compound, space group, method, result
Cs2CuSe2, C2/m, r²SCAN+rVV10, shortest Cu–Se bond length 2.27 angstrom; shortest Cs–Se bond length 3.63 angstrom
rhombohedral Sr3GaN3, R3m, DFT (r2SCAN), shortest Ga–N bond length 1.91 angstrom; shortest Sr–N bond length 2.49 angstrom
tetragonal NaPuMo2O8, I-4, r²SCAN+U, shortest Mo–O bond length 1.78 angstrom; shortest Pu–O bond length 2.44 angstrom; shortest Na–O bond length 2.49 angstrom
orthorhombic La3NiGe2, Pnma, DFT (r2SCAN), shortest Ni–Ge bond length 2.58 angstrom; shortest La–Ni bond length 2.96 angstrom
Fe4NiPt3, C2/m, DFT (r2SCAN), shortest Fe–Ni bond length 2.58 angstrom; shortest Fe–Pt bond length 2.58 angstrom
rhombohedral Tl3Pu3TiS8, R-3m, r²SCAN+rVV10, shortest Ti–S bond length 2.49 angstrom; shortest Pu–S bond length 2.75 angstrom; shortest Tl–S bond length 3.16 angstrom
orthorhombic Ta14VW, Cmmm, DFT (r2SCAN), shortest Ta–W bond length 2.77 angstrom; shortest Ta–V bond length 2.78 angstrom; NN Ta–Ta separation 2.84 angstrom
CsK3Na2Sb2, P3m1, r²SCAN+rVV10, shortest Na–Sb bond length 3.25 angstrom; shortest K–Sb bond length 3.63 angstrom; NN K–K separation 3.64 angstrom; shortest K–Na bond length 3.64 angstrom; shortest Cs–K bond length 3.78 angstrom
hexagonal Y10RuGa3, P6_3/mmc, DFT (r2SCAN), shortest Y–Ru bond length 2.76 angstrom; shortest Y–Ga bond length 3.09 angstrom
monoclinic Rh2Pt5Cu2, C2/m, DFT (r2SCAN), shortest Pt–Cu bond length 2.64 angstrom; shortest Rh–Cu bond length 2.66 angstrom
monoclinic V2Pd8Sn, C2/m, DFT (r2SCAN), shortest V–Pd bond length 2.66 angstrom; shortest Pd–Sn bond length 2.74 angstrom
Y2MgNiO6, R-3, r²SCAN+U, shortest Ni–O bond length 1.86 angstrom; shortest Mg–O bond length 2.01 angstrom; shortest Y–O bond length 2.24 angstrom
CsRuF5, C2/c, DFT (r2SCAN), shortest Ru–F bond length 1.88 angstrom; shortest Cs–F bond length 3.03 angstrom
monoclinic Cs2NaYBr6, P2_1/c, r²SCAN+rVV10, shortest Y–Br bond length 2.77 angstrom; shortest Na–Br bond length 2.85 angstrom; shortest Cs–Br bond length 3.76 angstrom
orthorhombic Sr2NiIrGa4, Amm2, DFT (r2SCAN), shortest Ni–Ga bond length 2.45 angstrom; shortest Ir–Ga bond length 2.55 angstrom; shortest Sr–Ni bond length 3.02 angstrom; shortest Sr–Ir bond length 3.06 angstrom
tetragonal Nb4MnSi3, I4/mcm, DFT (r2SCAN), NN Mn–Mn separation 2.48 angstrom; NN Si–Si separation 2.48 angstrom; shortest Mn–Si bond length 2.50 angstrom; shortest Nb–Si bond length 2.62 angstrom
Sr4AlSn8, Pmm2, DFT (r2SCAN), shortest Al–Sn bond length 2.66 angstrom; NN Sn–Sn separation 2.83 angstrom; shortest Sr–Sn bond length 3.42 angstrom
NaMgGaF6, P-31c, DFT (r2SCAN), shortest Ga–F bond length 1.90 angstrom; shortest Mg–F bond length 1.99 angstrom; shortest Na–F bond length 2.32 angstrom
SrCaMg2, P4/mmm, DFT (r2SCAN), shortest Ca–Mg bond length 3.43 angstrom; shortest Sr–Mg bond length 3.65 angstrom
tetragonal AgReO2F4, P-42_1m, r²SCAN+rVV10, shortest Re–O bond length 1.68 angstrom; shortest Re–F bond length 1.87 angstrom; shortest Ag–F bond length 2.32 angstrom
trigonal CsRb2At3, P-3m1, r²SCAN+rVV10, shortest Rb–At bond length 3.74 angstrom; shortest Cs–At bond length 3.90 angstrom
monoclinic Eu2RhTiO6, C2/m, DFT (r2SCAN), shortest Ti–O bond length 1.95 angstrom; shortest Rh–O bond length 2.02 angstrom; shortest Eu–O bond length 2.39 angstrom
tetragonal CrAg8, I4/mmm, DFT (r2SCAN), NN Ag–Ag separation 2.89 angstrom; shortest Cr–Ag bond length 2.89 angstrom
C15H15F2N3O4S, P-1, r²SCAN+rVV10, shortest H–N bond length 1.02 angstrom; shortest C–H bond length 1.08 angstrom; shortest C–O bond length 1.23 angstrom; shortest O–N bond length 1.23 angstrom; shortest C–F bond length 1.35 angstrom; shortest C–N bond length 1.37 angstrom
tetragonal Sc2Ti2SbAs, I4mm, DFT (r2SCAN), shortest Ti–As bond length 2.75 angstrom; shortest Sc–As bond length 2.80 angstrom; shortest Sc–Sb bond length 2.87 angstrom
tetragonal LiCeTiO4, P4/nmm, r²SCAN+U, shortest Ti–O bond length 1.78 angstrom; shortest Li–O bond length 2.00 angstrom; shortest Ce–O bond length 2.35 angstrom
monoclinic NaPb2NpTe4, P2/m, r²SCAN+rVV10, shortest Np–Te bond length 3.14 angstrom; shortest Na–Te bond length 3.19 angstrom; shortest Pb–Te bond length 3.23 angstrom
Ir4AgB3, Pmmm, DFT (r2SCAN), shortest Ir–B bond length 2.11 angstrom; NN Ag–Ag separation 2.81 angstrom
orthorhombic Ba2SnSbSe5, Cmc2_1, r²SCAN+rVV10, shortest Sn–Se bond length 2.58 angstrom; shortest Sb–Se bond length 2.59 angstrom; shortest Ba–Se bond length 3.23 angstrom
triclinic C14H15N5S, P-1, r²SCAN+rVV10, shortest C–H bond length 1.08 angstrom; NN N–N separation 1.29 angstrom; shortest C–N bond length 1.31 angstrom; NN C–C separation 1.38 angstrom; shortest C–S bond length 1.73 angstrom
orthorhombic Zr2CoZn, Amm2, DFT (r2SCAN), shortest Co–Zn bond length 2.64 angstrom; shortest Zr–Co bond length 2.73 angstrom; shortest Zr–Zn bond length 2.76 angstrom
ZrVO4F, C2/m, DFT (r2SCAN), shortest V–O bond length 1.67 angstrom; shortest Zr–F bond length 2.08 angstrom; shortest Zr–O bond length 2.08 angstrom